At the LDA level, tetragonal zirconium orthogermanate in #125 (remark: doubtful: it includes the strain energy of another functional's geometry) shows a ΔHf of -2.93 eV per atom.
At the r²SCAN level, a (010) slab of orthorhombic Ba1 Mg2 S3 in #71 (slab thickness = 10.3 Å) shows a computed lowest direct bandgap of 2.473 eV.
According to LAK, Be2Ru in P63/mmc has a DOS near EF (about ±0.4 eV) of 0.600 states/eV per atom.
At the HSE06 level, orthorhombic Ge2 Hf2 Ni4 Si2 Zr1 in #44 shows a DOS near EF (about ±0.4 eV) of 0.266 states/eV per atom and a formation energy referenced to the Immm phases of Zr3Ni4Ge2Si2 and Hf3Ni4Ge2Si2 of 6.266 meV/atom.
According to HSE06, a (010) slab of monoclinic Fe1 Ni6 Pd2 in #12 (slab thickness = 3.6 Å) has a magnetic moment per atom of 1.10 μB per atom.
According to r²SCAN+D3(BJ)-ATM, the v_S× defect (3-fold site) in triclinic copper antimony disulphide in #2 (32-atom cell, μi = μi(pure element)) has an E_f of 2.17 eV.
According to PBEsol, monoclinic Br1 Cl2 Pt1 in #15 has a ΔHf of -0.47 eV per atom.
At the HSE06+D3 level, a sheet of MgAu2F8 in C2/m (1 layer) shows a valence band maximum below the vacuum level of 9.62 eV.
According to HISS, a (100) slab of monoclinic Li1 Na1 O2 Zn1 in #12 (slab thickness = 15.8 Å) has a valence band maximum below the vacuum level of 5.57 eV.
At the vdW-DF2 level, a (101) slab of tetragonal Ga1 Pt5 Zn4 in #123 (slab thickness = 11.2 Å) (remark: doubtful: it includes the strain energy of another functional's geometry) shows a surface energy of 0.63 J m⁻².
At the LDA level, the Te_Sn defect (3-fold site) in monoclinic tritin tetraoxide in #14 (site fraction 1/12) (remark: doubtful: it includes the strain energy of another functional's geometry) shows an energy of substitution of 2.76 eV.
According to rev-vdW-DF2, a slab model of the (100) surface of Au1 Ca1 Ga1 (approximately 8 Å thick, indexed in the ordered unit cell, with Ba on the outermost Ca sites) has an electron work function of 2.32 eV.